Simulation summary

HSE06 predicts that the Hf–Al complex (Hf_Ge–Al_Ge) in alpha-quartz GeO2 [P3121, no. 152] (charge 0, spin 1/2, about C1 symmetry, nucleus: Ge with 4 O at 1.73 to 1.75 Å, 3.62 Å from the atom with the most spin) (remark: HSE06, which gave the structure, may spread the hole too far; the sign means little, as η is near 1) has an e²qQ/h of ⁷³Ge of 11.3 MHz and a quadrupolar asymmetry parameter ηQ of 0.90.